At the r2SCAN+rVV10 level, the reaction O-H* + HfI4 → O-HfI3* + HI at a full inhibitor layer of bis(dimethylamino)dimethylsilane (bound by SiMe2(NMe2)2 + H* → SiC4H12N* + C2H7N; 1.7 per nm²) on amorphous HfO2 surface bearing 6.7 OH groups per nm² (1.19 nm² surface unit cell) (remark: not checked against measurements; an unconfirmed saddle; one patch of a glass that a learned potential made; other bonds change too) shows a saddle-point energy relative to the isolated reactants of -1.01 eV and a shift of the transition-state energy by the inhibitor, inhibited less uninhibited surface, each at its best site of 1.13 eV.
At the DD-PBE0 level, an interstitial O2 in amorphous InGaZnO_x (In:Ga:Zn = 3:1:1) (located by a void, where at net charge 0 it sits as triplet molecular O2, one O free of metal bonds and the other forming a 2.61 Å In–O bond, electron chemical potential at the CBM, gaseous O2 as reference state) (remark: a learned potential made the glass; not checked against measurements, and a related check on crystals missed; without dispersion; one site in one model) shows a defect formation energy, q = 0 of 1.25 eV, a defect formation energy, q = -1 of 0.52 eV and a defect formation energy, q = -2 of 0.32 eV.
According to DFT-PBEsol, P42/nmc-phase HfO2 whose cation sites are 6.25% Dy and whose O sites are 1.56% vacant, the vacancies compensating the dopant (fully relaxed Hf30Dy2O63 supercell, one special quasi-random structure) (remark: not checked against measurements) has a mean optical dielectric constant of 5.13.
At the r2SCAN+rVV10 level, the reaction Si-O + HF → Si-F + H-O of one molecule with one Si-O bond in porous organosilicate glass (SiCOH) with two methyl groups to three Si (modelled as Si27C18O45H54) (at one 1.64 Å bond picked for a low transition state, with the attacked Si bonded to 3 O and 1 C, and the leaving O to 2 Si at an angle of 128° to the bond, in the product) (remark: the glass is a bond-switching model) shows a leaving-group distance d(Si–O_lg) at the attacked Si of 3.17 Å, a distance of the molecule's fluorine atom from the attacked silicon atom of 1.60 Å, a distance d(F–H) between the molecule's F and the H being transferred of 2.86 Å and a leaving O–transferred H separation of 0.97 Å.
According to r2SCAN+rVV10, a full inhibitor layer of 2,2,6,6-tetramethyl-3,5-heptanedione (enol) (bound by Hthd + OH* → C11H19O2* + H2O) on amorphous Al2O3 surface bearing 7.2 OH groups per nm² (grafting density 1.8 molecules/nm², 1.11 nm² simulation cell) (remark: one patch of a glass that a learned potential made; the slab has a lower form) has an average oxygen–aluminum distance for the bonds that attach the adsorbate to the surface of 1.88 Å, a mean charge of a molecule's largest adsorbed fragment from Bader analysis of -0.87 e and a change in the surface-normal dipole moment per cell compared with the uninhibited surface, positive if its positive end is on the vacuum side of 0.65 e Å.
According to RPBE//r2SCAN+rVV10, the removal of one surface atom as Ru(g) on RuAl(110) + 1.0 Br/nm² (adsorbed on the bare surface) (surface unit cell of 1.00 nm²) (remark: not checked against measurements; an upper bound; r2SCAN+rVV10's magnetism here may be an artefact) has an energy required for removal at the least strongly held site found, any ligands being taken from the surface of 6.57 eV.
At the DD-PBE0 on HSE06 geometries level, a Cu_Ti center in anatase (O2Ti) (charge 0, spin 3/2, about C2v symmetry, nucleus: Cu with 6 O at 1.96 to 2.02 Å, part of the defect and with the most spin) (remark: transition-metal guests' couplings missed their lab check; a lower, rearranged state exists; the orbital term is left out, and may be large) shows a ⁶³Cu anisotropic hyperfine constant b (A∥ = a + 2b) of -1.50 MHz.
According to PW6B95-D3(BJ)//ωB97X-D3(BJ) (ωB97X-V for some structures), an intermediate of the gas-phase ligand exchange WOF4 + AlH3 → WH(O)F3 + AlH2F (singlet, with both the old and the new bonds) (remark: not checked against measurements) has a ΔH(298 K) relative to separated reactants of -129.5 kJ/mol.
At the r2SCAN+rVV10 on r2SCAN geometries level, cleavage through a sheet of interstitial N in the (111) plane of Cu (Fm-3m) (4.52 N per nm² or 1 per 4 primitive cells of the plane, neutral cell, cut between atomic planes 2.06 Å apart) (remark: not checked against measurements) shows a relaxed ΔW_sep per N atom (bulk-to-surface E_seg, negative if embrittling) of -0.69 eV, a change in relaxed work of separation ΔW_sep/W_sep,0 relative to the pure crystal of -13.4 % and a relaxed work of separation W_sep (both surfaces combined) of 3.23 J/m2.
At the r2SCAN+rVV10 level, the reaction O-H* + Hf(NMe2)4 → O-Hf(NMe2)3* + HNMe2 (Hf(NMe2)4 = tetrakis(dimethylamido)hafnium) at a full inhibitor layer of trimethoxy(propyl)silane (bound by Si(nPr)(OMe)3 + H* → SiC5H13O2* + CH4O; 1.8 per nm²) on TiN(111) covered by a complete O layer continuing the N sublattice, with H on one third of the O atoms (1.62 nm² surface unit cell) (remark: not checked against measurements; a surface atom is drawn up, over an unknown barrier) shows an adsorbed-product state energy with respect to the isolated reactants of 0.78 eV.
At the a collision-limit estimate on CCSD(T)//PBE0-D3(BJ) level, the gas-phase reaction Li(OiPr) → Li + OiPr (remark: not checked against measurements) shows an upper bound on log10(k∞/s⁻¹) at 200 °C of -26.4, an upper bound on log10(k∞/s⁻¹) at 300 °C of -18.9 and an upper bound on log10(k∞/s⁻¹) at 400 °C of -13.7.
At the rev-vdW-DF2 level, Rh(CF3C(O)CC(CF3)O)(CO)2 adsorbed on a (111)-oriented rhodium substrate shows a shortest Rh(adsorbate)–Rh(surface) bond length of 2.52 Å, a shortest interfacial C–Rh bond, adsorbate C to surface Rh of 1.94 Å, a shortest interfacial O–Rh bond, adsorbate O to surface Rh of 2.02 Å, a Rh–C bond length in the adsorbate of 2.02 Å, a d_max(C-O) within the adsorbate of 1.33 Å and a Rh–O bond length in the adsorbate of 2.01 Å.
At the DFT-r2SCAN level, C on Si's site next to Sn on Si's site in alpha-quartz SiO2 (P3221) (charge 0, C1 symmetry, local vibrational mode: the 2nd highest of 5, in a phonon gap) (remark: the structure may be metastable in r2SCAN) shows a KE(defect C)/KE(mode) of 0.36, a normalised kinetic energy distribution (KED) weight of the O atom contributing more to the mode out of 2 nearby of 0.16, a proportion of the vibrational mode's kinetic energy carried by an O neighbour 1.39 Å away from the C of the defect (greater share of 2 such neighbours) of 0.07, a squared amplitude of the normalized mass-weighted eigenvector on a Si atom close to the defect of 0.06, a fraction of the mode's kinetic energy on an O atom 1.39 Å from the defect's C (smaller fraction of 2 such atoms) of 0.04 and a fraction of the mode's kinetic energy on a nearby O atom (smaller contribution of 2 such atoms) of 0.03.
At the LDA on r2SCAN+rVV10 geometries level, Al on the Hf sublattice paired with a missing O atom at the 180° ferroelectric domain wall on (010) in polar orthorhombic (Pca2₁) Hf0.5Zr0.5O2 (one defect pair of net charge +1 per 53 Å² of wall, located at (0, 0, 0) and (-0.25, -0.25, -0.25) of the non-polar parent cell, 3-coordinate oxygen site, cation species alternating plane by plane along c, tetragonal pattern conserved, polar layers in registry) (remark: not checked against measurements; the defect partly reverses its neighbours; uncorrected for its images' field, which can attract the wall) shows a defect energy offset between the two domains, magnitude of 0.682 eV.
According to r2SCAN with half a core hole, an O atom (neighbours Zn at 1.90 Å (which has 4 O), Zn at 1.96 Å (4 O), In at 2.18 Å (5 O), In at 2.44 Å (6 O); 1.56 Å from the defect) at an O vacancy (charge +2; the missing O was bonded to 3 In and 2 Zn; nearest metals In at 2.0 Å, In at 2.4 Å, Zn at 2.5 Å, Zn at 2.7 Å and In at 2.7 Å) in non-crystalline In-Zn oxide of metal composition In:Zn = 1:1 (remark: such values missed their lab check; a learned potential made the glass) has a defect-induced shift of the same atom's O K-edge onset of -0.42 eV and an O K-edge XAS spectral centroid relative to that of the same atom in the absence of the defect of -0.23 eV.
According to HSE06 on r2SCAN geometries, an O atom (bonded to 3 Ga at 1.87 to 1.98 Å) (the higher in coupling of 2 such) in non-crystalline In-Ga oxide of metal composition In:Ga = 1:5 (melt-quench model no. 1, without defects) (remark: such values missed their lab check; a learned potential made the glass) has a C_Q(¹⁷O) of 7.26 MHz.
According to DFT-HSE06, a Ge_S center in wurtzite CdS (remark: a charge may not be stable) has a 300 K emission peak width (FWHM) for capture of a VBM hole by the 0 charge state of 0.38 eV.
At the RPBE + dilute-defect thermodynamics level, CaSi2 (R-3m, rhombohedral) (0.2 at.% Si-rich) (remark: the same calculation in r2SCAN missed its lab check on diffusion in compounds) shows a Q_eff(V_Ca, ⟂ c, 300 °C) = E_f + E_m of 1.11 eV, a Q_eff(V_Si, ⟂ c, 300 °C) = E_f + E_m of 1.47 eV, an in-plane (⟂ c) effective diffusion activation energy at 300 °C, divacancy mechanism, including formation and migration terms of 1.86 eV, an in-plane (basal) effective diffusion activation energy for interstitial Ca at 300 °C, sum of formation and migration energies of 5.08 eV and an in-plane (basal) effective diffusion activation energy for interstitial Si at 300 °C, sum of formation and migration energies of 1.75 eV.
According to DFT-PBEsol, strontium-doped ZrO2, antipolar orthorhombic phase (Pbca), 3.12% of cation sites doped, 1.56% of oxygen sites vacant as compensation (+1% biaxial strain relative to the polar phase's (111) plane, lowest-energy orientation for this phase, one Zr31SrO63 SQS cell) (remark: not checked against measurements) has a smallest pseudocubic lattice constant of 5.064 Å, a median of the three pseudocubic lattice parameters of 5.116 Å and a maximum pseudocubic lattice parameter of 5.285 Å.
According to HSE06 on r2SCAN geometries, an O atom (bonded to 2 In and 2 Zn; 3.80 Å from the defect) at interstitial H (charge -1; as a hydroxyl; nearest metals Zn at 2.5 Å, Zn at 2.6 Å, In at 2.6 Å, In at 2.6 Å and In at 2.8 Å) in non-crystalline In-Zn oxide of metal composition In:Zn = 2:1 (remark: such values missed their lab check; a learned potential made the glass; it may ionize in a larger cell; metals trap two of the electrons, and in HSE06 such forms are almost never as stable as charge +1; includes a lasting rearrangement of the glass) has a C_Q(¹⁷O) of -2.98 MHz.
According to ωB97M-V//ωB97X-D3(BJ), gaseous Si(O)HBr (name: bromohydridooxosilicon) (remark: the ion is at best metastable) has an adiabatic ionization energy of 10.44 eV.
According to DFT (LDA), monoclinic (P21/c) HfO2 with Ba on 3.12% of the cation sites and compensating vacancies on 1.56% of the O sites (clamped to the polar phase's (001) plane at +3% biaxial strain, in its own lowest orientation, one quasi-random Hf31BaO63 cell) (remark: not checked against measurements) has an energy relative to the polar orthorhombic Pca2_1 film of -96.6 meV per formula unit.
At the DFT (LDA) level, Hf0.5Zr0.5O2 (polar orthorhombic Pca2₁) doped with Ga on 6.25% of the cation sublattice and charge-balanced by vacancies on 1.56% of O sites ((111) epitaxial film, +1% biaxial strain, alloy modeled by one Hf15Zr15Ga2O63 SQS) (remark: not checked against measurements) shows a calculated electronic band gap (counting any defect levels) of 3.5 eV.
According to DFT-r2SCAN, a Ga atom (with a share of the trapped electrons; neighbours O at 1.89, 1.92 and 1.93 Å; nearest metal Ga at 2.47 Å; 1.39 Å from the defect) at an O vacancy (charge 0; the missing O was bonded to 2 Ga and 1 Zn; nearest metals Ga at 1.4 Å, Ga at 1.4 Å, Zn at 2.1 Å, In at 3.1 Å and Zn at 3.2 Å) in amorphous In-Ga-Zn oxide (In:Ga:Zn = 1:1:2) (remark: not checked against measurements; a learned potential made the glass; with the core hole its sign may differ) has an initial-state Ga 1s core-level binding energy shift relative to the Ga average in the defect-free film of 0.57 eV and a ΔE_B(Ga 1s, initial state) with respect to the same site in the defect-free cell of 0.78 eV.